First-principles data

PET-MAD-S 1.6 (machine-learned potential) gives Fr2AsCl5 in I4mm (+1.5% biaxial strain in the (001) plane, other dimensions held) a strain energy of 2.684 meV per atom and an average in-plane stress (σxx + σyy)/2 (tensile > 0) of 0.673 GPa.
DFT-LDA predicts that RhPtSi in F-43m has a near-Fermi-level density of states (DOS, window half-width ≈ 0.2 eV) of 0.312 states/eV per atom, a mean Fermi speed of 9.296 10⁵ m/s, a G_VRH of 89.48 GPa, an isotropic Young's modulus in the Voigt–Reuss–Hill (VRH) scheme of 239.9 GPa, a stiffness matrix element C11 of 462.1 GPa and a stiffness matrix element C12 of 144.8 GPa.
DFT-LDA predicts that BeCu2Br4 in I-42m has a V/N of 21.9 Å3/atom.
DFT-LDA gives Si2N2O in Cmc21 (+0.8% biaxial strain in the (100) plane) a calculated electronic band gap of 4.88 eV.